gaseous GaBr2I (name: dibromoiodogallium) was studied in binary-encounter-Bethe (BEB) theory on Hartree-Fock orbitals with an ωB97M-V threshold (remark: this method missed its lab check), where its maximum total electron ionization cross section σ_max equals 15.1 Å².
gaseous CHBrI (name: bromoiodomethyl radical) was studied in binary-encounter-Bethe (BEB) theory on G0W0 levels//ωB97X-D3(BJ) (remark: this method missed its lab check), where its maximum total electron ionization cross section σ_max equals 12.2 Å².
Within binary-encounter-Bethe (BEB) theory on G0W0 levels//ωB97X-D3(BJ), gaseous BO2 (name: boron dioxide) (remark: this method missed its lab check) is found to have a maximum total electron ionization cross section σ_max of 4.40 Å².
Within binary-encounter-Bethe (BEB) theory on Hartree-Fock orbitals with an ωB97M-V threshold, gaseous AlMe(NMe2)2 (name: bis(dimethylamido)(methyl)aluminium) (remark: this method missed its lab check) is found to have a maximum total electron ionization cross section σ_max of 21.4 Å².
gaseous SnMe2(OH)2 (name: dihydroxodimethyltin) was studied in binary-encounter-Bethe (BEB) theory on G0W0 levels//ωB97X-D3(BJ) (remark: this method missed its lab check), where its maximum total electron ionization cross section σ_max equals 14.1 Å².
Within binary-encounter-Bethe (BEB) theory on G0W0 levels//ωB97X-D3(BJ), gaseous SiCl3(hfac) (name: trichloro(hexafluoroacetylacetonato)silane) (remark: this method missed its lab check) is found to have a maximum total electron ionization cross section σ_max of 29.0 Å².
gaseous TeOCl (name: chlorooxotellurium) was studied in binary-encounter-Bethe (BEB) theory on Hartree-Fock orbitals with an ωB97M-V threshold (remark: this method missed its lab check), where its maximum total electron ionization cross section σ_max equals 8.54 Å².
gaseous SnF2Br2 (name: dibromodifluorotin) was studied in binary-encounter-Bethe (BEB) theory on Hartree-Fock orbitals with an ωB97M-V threshold (remark: this method missed its lab check), where its maximum total electron ionization cross section σ_max equals 11.4 Å².
Within binary-encounter-Bethe (BEB) theory on G0W0 levels//ωB97X-D3(BJ), gaseous La(SH)3 (name: tris(sulfanyl)lanthanum) (remark: not checked against measurements) is found to have a maximum total electron ionization cross section σ_max of 19.4 Å² and an incident electron energy at maximum ionization cross section of 58 eV.
Within binary-encounter-Bethe (BEB) theory on Hartree-Fock orbitals with an ωB97M-V threshold, gaseous ZnCl2(NMe3) (name: dichloro(trimethylamine)zinc) (remark: this method missed its lab check) is found to have a maximum total electron ionization cross section σ_max of 18.6 Å².
Within binary-encounter-Bethe (BEB) theory on Hartree-Fock orbitals with an ωB97M-V threshold, gaseous SnMe2(NH2)2 (name: diamidodimethyltin) (remark: this method missed its lab check) is found to have a maximum total electron ionization cross section σ_max of 14.9 Å².
Within binary-encounter-Bethe (BEB) theory on Hartree-Fock orbitals with an ωB97M-V threshold, gaseous NbCl4(OiPr) (name: tetrachloro(isopropoxo)niobium) (remark: not checked against measurements) is found to have a maximum total electron ionization cross section σ_max of 24.1 Å² and an incident electron energy at maximum ionization cross section of 76 eV.
Within binary-encounter-Bethe (BEB) theory on G0W0 levels//ωB97X-D3(BJ), gaseous Ga(hfac) (name: (hexafluoroacetylacetonato)gallium) (remark: this method missed its lab check) is found to have a maximum total electron ionization cross section σ_max of 21.0 Å².
gaseous MoCl3(NEt2) (name: trichloro(diethylamido)molybdenum) was studied in binary-encounter-Bethe (BEB) theory on G0W0 levels//ωB97X-D3(BJ) (remark: not checked against measurements), where its maximum total electron ionization cross section σ_max equals 29.6 Å² and its incident electron energy at maximum ionization cross section equals 71 eV.
Within binary-encounter-Bethe (BEB) theory on Hartree-Fock orbitals with an ωB97M-V threshold, gaseous SeOF2 (name: difluorooxoselenium) (remark: this method missed its lab check) is found to have a maximum total electron ionization cross section σ_max of 5.97 Å².
gaseous InHMe2 (name: hydridodimethylindium) was studied in binary-encounter-Bethe (BEB) theory on Hartree-Fock orbitals with an ωB97M-V threshold (remark: this method missed its lab check), where its maximum total electron ionization cross section σ_max equals 10.7 Å².